Simulation summary

formula, symmetry, theory, result
PbLa3I3, I4132, r²SCAN+rVV10, avg. Bader charge (Pb) -1.97 e; avg. Bader charge (La) 1.46 e; avg. Bader charge (I) -0.81 e
YTaON2, Pnma, DFT (r2SCAN), avg. Bader charge (Y) 2.12 e; avg. Bader charge (Ta) 2.73 e; avg. Bader charge (O) -1.39 e; avg. Bader charge (N) -1.73 e
AgZn6Al3, P-3m1, DFT (r2SCAN), avg. Bader charge (Ag) -0.18 e; avg. Bader charge (Zn) -0.24 e; avg. Bader charge (Al) 0.54 e
CuMgMn3O8, C2/m, r²SCAN+U, avg. Bader charge (Cu) 1.28 e; avg. Bader charge (Mg) 1.76 e; avg. Bader charge (Mn) 1.98 e; avg. Bader charge (O) -1.12 e
KYMo2O8, Pbcn, DFT (r2SCAN), avg. Bader charge (K) 0.90 e; avg. Bader charge (Y) 2.33 e; avg. Bader charge (Mo) 2.75 e; avg. Bader charge (O) -1.09 e
CaIrSiN, P4/nmm, DFT (r2SCAN), avg. Bader charge (Ca) 1.53 e; avg. Bader charge (Ir) -1.65 e; avg. Bader charge (Si) 2.26 e; avg. Bader charge (N) -2.14 e
La2SiP4, P21/m, DFT (r2SCAN), avg. Bader charge (La) 1.73 e; avg. Bader charge (Si) 1.85 e; avg. Bader charge (P) -1.33 e
Sn6PTe3S2, C2/m, r²SCAN+rVV10, avg. Bader charge (Sn) 0.83 e; avg. Bader charge (P) -0.99 e; avg. Bader charge (Te) -0.66 e; avg. Bader charge (S) -1.00 e
Y8Ni2Pd, C2/m, DFT (r2SCAN), avg. Bader charge (Y) 1.05 e; avg. Bader charge (Ni) -2.75 e; avg. Bader charge (Pd) -2.92 e
Zr2AgGa3, Cm, DFT (r2SCAN), avg. Bader charge (Zr) 1.38 e; avg. Bader charge (Ag) -0.88 e; avg. Bader charge (Ga) -0.62 e
La4RuRh, C2/c, DFT (r2SCAN), avg. Bader charge (La) 0.92 e; avg. Bader charge (Ru) -1.86 e; avg. Bader charge (Rh) -1.84 e
Rb2PbSnBr6, P21/c, r²SCAN+rVV10, avg. Bader charge (Rb) 0.86 e; avg. Bader charge (Pb) 1.18 e; avg. Bader charge (Sn) 1.21 e; avg. Bader charge (Br) -0.68 e